{"formula": "oxidation of the Si-Si bond in the silicon cluster model SiH(SiH3)2-SiH3 by aqueous H2O2/HF", "case": "3 extra explicit H2O, preassociated etchant at 1 mol/L, multistep oxidation", "xc": "PBE0-D3(BJ)/SMD//B3LYP-D4", "remark": "this method missed its lab check", "Gibbs free energy of the reactant complex relative to the separated reactants at 25 °C [kJ/mol]": 29.8, "Gibbs free energy of the first transition state (Si-O bond formation and 4 H transfers) relative to the separated reactants at 25 °C [kJ/mol]": 102.4, "intermediate Gibbs free energy w.r.t. reactants at infinite separation (unbroken bond, 25 °C) [kJ/mol]": 97.5, "free energy of the second transition state (formation of the Si-O bond, cleavage of the Si-Si and O-O bonds and 2 hydrogen transfers) with respect to the isolated reactants at 25 °C [kJ/mol]": 112.4, "ΔG of the product complex vs. separated reactants (25 °C) [kJ/mol]": -433.2}
{"formula": "the aqueous cleavage of the Sc-O bond of Sc(OH)F(H2O)-OSc(OH)2(H2O) (a cluster model of Sc2O3) by OH⁻", "case": "3 further explicit waters, etchant at 1 mol/L, hydrolysis", "xc": "r²SCAN-D4/SMD//B3LYP-D4", "remark": "this method missed its lab check; includes the metal's uptake of water; the metal may hold too few waters; forms with a further bridge, which can be much lower, were left out", "Gibbs free energy of the reactant complex relative to the separated reactants at 25 °C [kJ/mol]": -93.6, "Gibbs free energy of activation for Sc–O bond cleavage at 25 °C relative to the separated reactants [kJ/mol]": -55.6, "ΔG of the product complex vs. separated reactants (25 °C) [kJ/mol]": -61.8}
{"formula": "aqueous-phase Si–H bond breaking induced by F⁻ in the SiH(SiH3)2–H cluster representing Si", "case": "no further explicit waters, etchant at 1 mol/L", "xc": "DLPNO-CCSD(T)/CBS//B3LYP-D4 plus ωB97M-V/SMD solvation", "remark": "this method missed its lab check; with so few waters the separated reactants lie too high, so the etchant seems too reactive", "Gibbs free energy of the reactant complex relative to the separated reactants at 25 °C [kJ/mol]": 16.8, "ΔG of the product complex vs. separated reactants (25 °C) [kJ/mol]": 63.9}
{"formula": "the aqueous cleavage of the Si-H bond of Si(SiH3)3-H (a cluster model of silicon) by NH3", "case": "3 further explicit waters, etchant at 1 mol/L, direct path with no adduct", "xc": "ωB97M-V/SMD//B3LYP-D4", "remark": "this method missed its lab check", "Gibbs free energy of the reactant complex relative to the separated reactants at 25 °C [kJ/mol]": 32.2, "G(TS1) − G(separated reactants) for Si-N formation and Si-H cleavage at 25 °C [kJ/mol]": 161.5, "G(intermediate) − G(separated reactants) at 25 °C (bond broken, new group on the center) [kJ/mol]": 159.3, "ΔG of the product complex vs. separated reactants (25 °C) [kJ/mol]": 25.2}
{"formula": "aqueous cleavage of the Si-O bond of Si(OSi(OH)3)(OH)2-OSi(OH)3 (a cluster model of SiO2) by HF", "case": "1 M etchant, 3 more waters treated explicitly, associative channel", "xc": "ωB97M-V/C-PCM//B3LYP-D4", "remark": "this method missed its lab check", "Gibbs free energy of the reactant complex relative to the separated reactants at 25 °C [kJ/mol]": 7.5, "free energy of the Si–F bond-forming transition state TS1 relative to the isolated reactants at 25 °C [kJ/mol]": 57.5, "ΔG for forming the first intermediate, an adduct, from the separate reactants at 25 °C [kJ/mol]": 37.3, "relative Gibbs energy of TS2 (hydrogen transfer, 25 °C, separated reactants as zero) [kJ/mol]": 38.1, "Gibbs free energy of the second intermediate (adduct) relative to the separated reactants at 25 °C [kJ/mol]": 30.6, "TS3 free energy vs. free reactants (Si-O bond rupture, 25 °C) [kJ/mol]": 30.2}
{"formula": "Si–O bond cleavage in Si(NH2)2(OH)-OSiH3 (silicon oxynitride cluster model) via acid hydrolysis with H3O⁺ in water", "case": "1 M etchant, 3 more waters treated explicitly, associative channel", "xc": "LC-ωPBE-D3(BJ)/SMD//B3LYP-D4", "remark": "this method missed its lab check", "Gibbs free energy of the reactant complex relative to the separated reactants at 25 °C [kJ/mol]": -14.1, "free energy of the Si–O bond-forming transition state TS1 relative to the isolated reactants at 25 °C [kJ/mol]": 6.3, "ΔG for forming the first intermediate, an adduct, from the separate reactants at 25 °C [kJ/mol]": -14.2, "Gibbs free energy of the second intermediate (adduct) relative to the separated reactants at 25 °C [kJ/mol]": -1.8, "Gibbs free energy change at 25 °C from the separated reactants to the third transition state (2 H transfers) [kJ/mol]": -3.0, "Gibbs free energy change for forming the third intermediate (adduct) from the isolated reactants at 25 °C [kJ/mol]": -71.9}
{"formula": "hydrolytic cleavage of the silicon–nitrogen bond of the SiCN model compound Si(CH3)3-NHSiH3 facilitated by aqueous H3PO4", "case": "3 extra explicit H2O, [etchant] = 1 M, direct route, no adduct", "xc": "ωB97M-V/C-PCM//B3LYP-D4", "remark": "this method missed its lab check", "Gibbs free energy of the reactant complex relative to the separated reactants at 25 °C [kJ/mol]": 26.2, "G(TS) − G(separated reactants) at 25 °C for forming Si-O, breaking Si-N and transferring H [kJ/mol]": 63.7, "ΔG of the product complex vs. separated reactants (25 °C) [kJ/mol]": -17.7}
{"formula": "the aqueous cleavage of the Si-Ge bond of SiH(SiH3)2-GeH3 (a cluster model of SiGe) by HF", "case": "3 further explicit waters, etchant at 1 mol/L, associative path", "xc": "LC-ωPBE-D3(BJ)/SMD//B3LYP-D4", "remark": "this method missed its lab check", "Gibbs free energy of the reactant complex relative to the separated reactants at 25 °C [kJ/mol]": 29.6, "ΔG for forming the first intermediate, an adduct, from the separate reactants at 25 °C [kJ/mol]": 86.5, "Gibbs free energy of the second intermediate (bond cleaved, new group on the central atom) relative to the separated reactants at 25 °C [kJ/mol]": 126.0, "ΔG of the product complex vs. separated reactants (25 °C) [kJ/mol]": -18.3}